Zn$_2$SnS$_4$ in I$\bar{4}$
functional: r²SCAN
formation energy per atom: -0.73 eV atom⁻¹

KLaP$_2$S$_6$ in P2$_1$/c
functional: r2SCAN+rVV10
formation energy per atom: -1.21 eV atom⁻¹

CuZnSe$_2$ in R3m
functional: GGA-PBEsol
formation energy per atom: -0.37 eV atom⁻¹

Cs$_2$HgCd$_2$Te$_3$S in C2, no spin
functional: r²SCAN
formation energy per atom: -0.83 eV atom⁻¹

MoSeS in P63mc
functional: HSE06+D3
formation energy per atom: -0.86 eV atom⁻¹

Po$_3$Se$_4$ in C2/c
functional: r2SCAN+rVV10
formation energy per atom: 0.00 eV atom⁻¹

Pt$_5$Te$_4$ in P2$_1$/c
functional: r²SCAN
formation energy per atom: -0.34 eV atom⁻¹

Cs$_2$Rb$_3$KTa$_2$O$_8$ in R3
functional: PBE0
formation energy per atom: -2.26 eV atom⁻¹

InGa$_3$S$_5$ in P2$_1$
functional: r2SCAN+rVV10
formation energy per atom: -0.73 eV atom⁻¹

CuAlGe$_2$P$_4$ in I$\bar{4}$
functional: r²SCAN
formation energy per atom: -0.30 eV atom⁻¹

NiCrO$_2$ in C2/m
functional: r²SCAN
formation energy per atom: -1.71 eV atom⁻¹

CaMg$_5$Ta$_2$O$_2$N$_6$ in Cm, no spin
functional: r²SCAN
formation energy per atom: -1.65 eV atom⁻¹

Cu$_2$ZnBr$_4$ in I$\bar{4}$2m
functional: r2SCAN+rVV10
formation energy per atom: -0.61 eV atom⁻¹

LiMgGa$_2$AlTe$_4$ in P2$_1$/c
functional: r2SCAN+rVV10
formation energy per atom: -0.66 eV atom⁻¹

B2 CoGa in Pm-3m
functional: r²SCAN
formation energy per atom: -0.19 eV atom⁻¹
experiment: formation enthalpy -71 kJ/mol, or -0.37 eV/atom (B2)

RhIr$_2$ in Pnma
functional: HSE
formation energy per atom: -0.02 eV atom⁻¹